First-principles data

LuLiF₄ in Pbcn by r²SCAN → net magnetic moment μ 0.00 Bohr magnetons per atom
YSiHBrF₃ in P2/m by r²SCAN → net magnetic moment μ 0.00 Bohr magnetons per atom
InSi2AsSe6 in P-31c by r2SCAN+rVV10 → net magnetic moment μ 0.00 Bohr magnetons per atom
PtSiS in P2₁3 by r2SCAN+D4 → net magnetic moment μ 0.00 Bohr magnetons per atom
InNaP₂ in P4̄2₁m by r2SCAN+rVV10 → net magnetic moment μ 0.00 Bohr magnetons per atom
Nd₃Li₄Ge₄ in Immm by r²SCAN (remark: 4f moments left out) → net magnetic moment μ 0.00 Bohr magnetons per atom
Cu₂Ni₅La₄ in P2/m by r²SCAN → net magnetic moment μ 0.00 Bohr magnetons per atom
Au₂Pd₁₅La₂ in R3̄m by r²SCAN → net magnetic moment μ 0.00 Bohr magnetons per atom
SnNaTe₂ in R3̄m by r2SCAN+rVV10 → net magnetic moment μ 0.00 Bohr magnetons per atom
HgSr₂ in Pnma by r²SCAN (remark: the magnetic order is undecided) → net magnetic moment μ 0.09 Bohr magnetons per atom
HfPt₂O₆ in P3̄1m by r²SCAN → net magnetic moment μ 0.00 Bohr magnetons per atom
U₂Pa₂C₃ in C2/m by r²SCAN → net magnetic moment μ 0.00 Bohr magnetons per atom
InSiAs in Imm2 by r2SCAN+rVV10 → net magnetic moment μ 0.00 Bohr magnetons per atom
LiMgTaO3 in Cm by r2SCAN+rVV10 → net magnetic moment μ 0.00 Bohr magnetons per atom
Pt₂La₂O₇ in Fd3̄m by HSE → net magnetic moment μ 0.00 Bohr magnetons per atom
InNbRu₂ in P4/mmm by r2SCAN+rVV10 → net magnetic moment μ 0.00 Bohr magnetons per atom